Simulation summary

At the PET-OMat-S (machine-learned potential) level, CoPtCu2 (P4mm) shows an elastic tensor component C44 of 104.4 GPa, a maximum phonon frequency at Γ (simulation cell) of 248.5 1/cm, an isotropic Poisson ratio (VRH) of 0.311, a speed of sound (longitudinal, polycrystalline) of 4.646 km s⁻¹, an aggregate shear-wave velocity V_S of 2.435 km s⁻¹ and a Θ_D (elastic) of 347.9 K.
At the GGA-PBEsol level, Pb2Sn2Se2TeS (P4/mmm) (1 + 1 superlattice) shows an elastic tensor component C44 of 12.25 GPa, an isotropic Poisson ratio (VRH) of 0.281, a speed of sound (longitudinal, polycrystalline) of 3.532 km s⁻¹, an aggregate shear-wave velocity V_S of 1.948 km s⁻¹ and a Θ_D (elastic) of 212.7 K.